Simulation summary

Task: estimate the r2SCAN+U+rVV10 result for NaFe2Cl8 (#12).
Answer: hole effective mass along the b axis 1.4 mₑ and m_h* (5° from c) 28 mₑ

Task: estimate the r2SCAN result for Rb3K(SeO3)2 (#164).
Answer: effective mass of holes in the a–b plane 8.6 mₑ and hole effective mass along the c axis 5.6 mₑ

Q: What does r2SCAN+rVV10 give for C14H8Mn2N2O10 (#14)?
A: The m_h* (2° from c) is 50 mₑ.

Task: estimate the r2SCAN result for CoPSe (#29).
Answer: hole effective mass along the b axis 0.51 mₑ, a-axis hole effective mass 0.51 mₑ and hole effective mass along the c axis 0.65 mₑ

Q: What does r2SCAN+rVV10 give for GdTeI (Pmmn)?
A: The a-axis hole effective mass is 0.33 mₑ and the hole effective mass along the b axis is 0.70 mₑ.

Task: estimate the r2SCAN result for PbCuScSe2S (#63).
Answer: a-axis hole effective mass 0.49 mₑ, hole effective mass along the c axis 1.6 mₑ and hole effective mass along the b axis 2.5 mₑ

Task: estimate the r2SCAN+rVV10 result for Ca3PbTe4 (#47).
Answer: hole effective mass along the b axis 0.077 mₑ, hole effective mass along the c axis 2.6 mₑ and a-axis hole effective mass 2.7 mₑ

Task: estimate the r2SCAN+U result for BaCo2(AsO4)2 (#2).
Answer: hole effective mass at 19° from the a* axis 6.0 mₑ and hole mass m_h at 19° off the b-axis 21 mₑ

Q: What does r2SCAN give for Li3CuV4O12 (#5)?
A: The hole band mass in a direction inclined at 4° to [100] is 6.7 mₑ, the hole effective mass along the b axis is 7.7 mₑ and the effective mass of holes at 4° to the ab-plane normal is 25 mₑ.

Task: estimate the r2SCAN+U result for Sr3MnO5 (#140).
Answer: effective mass of holes in the a–b plane 6.7 mₑ and hole effective mass along the c axis 1.9 mₑ

Task: estimate the r2SCAN result for Li3Mg2OsO6 (#12).
Answer: hole band mass in a direction inclined at 9° to [100] 1.9 mₑ, effective mass of holes at 9° to the ab-plane normal 5.2 mₑ and hole effective mass along the b axis 6.8 mₑ

Task: estimate the r2SCAN result for SrYb2O4 (Pnma).
Answer: hole effective mass along the b axis 1.7 mₑ, hole effective mass along the c axis 4.7 mₑ and a-axis hole effective mass 9.4 mₑ

Q: What does r2SCAN+rVV10 give for CsRbSe (#62)?
A: The hole effective mass along the b axis is 1.5 mₑ, the a-axis hole effective mass is 3.4 mₑ and the hole effective mass along the c axis is 3.5 mₑ.

Task: estimate the r2SCAN+U result for Mg4VO5 (I4/m).
Answer: effective mass of holes in the a–b plane 22 mₑ

Q: What does r2SCAN give for ScNb3S6 (#182)?
A: The effective mass of holes in the a–b plane is 0.33 mₑ and the hole effective mass along the c axis is 0.34 mₑ.

Q: What does r2SCAN+rVV10 give for CdI2-type MgI2 (P-3m1)?
A: The effective mass of holes in the a–b plane is 2.9 mₑ and the hole effective mass along the c axis is 0.58 mₑ.

Q: What does r2SCAN+rVV10 give for CeHgBr6 (#162)?
A: The effective mass of holes in the a–b plane is 2.8 mₑ and the hole effective mass along the c axis is 3.7 mₑ.

Task: estimate the r2SCAN+rVV10 result for Rb2LaBiTe4 (#10).
Answer: hole effective mass along the b axis 0.41 mₑ, hole effective mass at 4° from the a* axis 1.6 mₑ and m_h* (4° from c) 3.4 mₑ

Task: estimate the r2SCAN result for YSiSe3 (P21/c).
Answer: effective mass of holes at 7° to the ab-plane normal 0.47 mₑ, hole band mass in a direction inclined at 7° to [100] 1.5 mₑ and hole effective mass along the b axis 2.3 mₑ

Q: What does r2SCAN+rVV10 give for C6H4BrNO (#14)?
A: The hole effective mass along the b axis is 6.2 mₑ.

Q: What does r2SCAN+rVV10 give for Tl2AcBiS4 (#10)?
A: The hole effective mass perpendicular to the ab plane is 0.36 mₑ, the hole effective mass along the b axis is 0.58 mₑ and the a-axis hole effective mass is 0.61 mₑ.

Q: What does r2SCAN+rVV10 give for Ag2PbRuCl8 (#2)?
A: The hole mass m_h at 23 degrees from [1−11] is 2.2 mₑ, the hole mass m_h at 13 degrees from [1−10] is 7.0 mₑ and the hole mass m_h at 20 degrees from [110] is 12 mₑ.

Task: estimate the r2SCAN result for KMgPO4 (#14).
Answer: hole effective mass along the b axis 32 mₑ

Task: estimate the r2SCAN+rVV10 result for AgCuTiTe3 (#12).
Answer: hole effective mass along the c axis 0.35 mₑ, hole effective mass along the b axis 0.37 mₑ and effective mass of holes normal to the (100) plane 0.66 mₑ

Q: What does r2SCAN+rVV10 give for Rb5CuCl6 (#12)?
A: The hole effective mass along [101] is 42 mₑ.

Q: What does r2SCAN+U give for Tutton salt Rb2Mn(SO4)2·6H2O?
A: The hole band mass in a direction inclined at 9° to [100] is 31 mₑ.

Q: What does r2SCAN+rVV10 give for AlAsSe3 (#12)?
A: The hole effective mass along the b axis is 0.22 mₑ and the hole band mass in a direction inclined at 15° to [100] is 49 mₑ.

Task: estimate the r2SCAN+U result for Ba2CoB6O12 (#148).
Answer: effective mass of holes in the a–b plane 8.9 mₑ

Q: What does r2SCAN give for GeO2 (Fddd)?
A: The hole effective mass along the b axis is 3.2 mₑ, the a-axis hole effective mass is 5.8 mₑ and the hole effective mass along the c axis is 14 mₑ.

Q: What does r2SCAN+U give for Cs2VO(P2O7) (#62)?
A: The hole effective mass along the c axis is 6.4 mₑ and the hole effective mass along the b axis is 11 mₑ.

Q: What does r2SCAN give for CaAsF5 (#14)?
A: The hole effective mass at 8° from the a* axis is 5.1 mₑ, the hole effective mass along the b axis is 7.2 mₑ and the m_h* (8° from c) is 8.1 mₑ.

Q: What does r2SCAN+U+rVV10 give for Fe2PoBr8 (C2/m)?
A: The hole mass m_h at 21 degrees from [10−1] is 1.2 mₑ, the hole effective mass along the b axis is 9.3 mₑ and the hole mass m_h at 19 degrees from [101] is 12 mₑ.